Computed values

According to r2SCAN, the (10-1) face of monoclinic lutetium monosilicate (Lu2SiO5) (P21/c, no. 14) has an E_surf of 0.95 J m⁻².

At the r2SCAN level, the (10-12) surface of RuTa4N3 (P-6m2) shows an E_surf of 2.86 J m⁻².

At the r2SCAN level, the (010) surface of Zn2Be3Te5 (Cmc21) (remark: perhaps lowered by a distortion) shows an E_surf of 0.34 J m⁻².

At the r2SCAN level, the (10-1) surface of Ga16AlSn7O39F (Pm) shows an E_surf of 1.06 J m⁻².

According to r2SCAN, a (0001)-oriented rhombohedral Bi13O20 surface (R3, no. 146) has an E_surf of 0.46 J m⁻².

At the PBEsol level, a (110)-oriented monoclinic AlTa3Si5 surface (C2, no. 5) shows an E_surf of 2.47 J m⁻².

According to r2SCAN, a (01-18)-oriented rhombohedral AlRh4Sc3 surface (R-3m, no. 166) has an E_surf of 1.83 J m⁻².

According to r2SCAN+rVV10, a (20-1)-oriented monoclinic In3AsSe3 surface (Cm, no. 8) (remark: may be polar) has an E_surf of 0.57 J m⁻².